Computed values

Crystal, Space group, Theory, Result
monoclinic Sr4Mn2O7, P2_1/c, r2SCAN+U, avg. Bader vol. (Sr) 16.5 Å3; avg. Bader vol. (Mn) 9.4 Å3; avg. Bader vol. (O) 14.2 Å3
rhombohedral Ba6IrPt, R-3, r2SCAN, avg. Bader vol. (Ba) 47.9 Å3; avg. Bader vol. (Ir) 51.8 Å3; avg. Bader vol. (Pt) 51.1 Å3
orthorhombic Pd3In2P, Cmcm, r2SCAN, avg. Bader vol. (Pd) 18.2 Å3; avg. Bader vol. (In) 18.9 Å3; avg. Bader vol. (P) 15.1 Å3
orthorhombic Bi2HfS5, Cmcm, r2SCAN+rVV10, avg. Bader vol. (Bi) 22.3 Å3; avg. Bader vol. (Hf) 13.0 Å3; avg. Bader vol. (S) 31.5 Å3